Calculations on tetrakis(dimethylamido)hafnium adsorbed on a full inhibitor layer of aniline (bound by aniline → C6H6N* + ½ H2; 2.0 per nm²) on clean (110) facet of W (simulation cell cross-section 1.48 nm²) with r2SCAN+rVV10 (remark: its electronic state is in doubt) yield a minimum interatomic distance between H of the adsorbed molecule and W of the substrate surface of 2.43 Å, a z-position of the precursor Hf relative to the top heavy atom of the undisturbed layer of 3.2 Å and a Bader charge of the adsorbate of -0.02 e.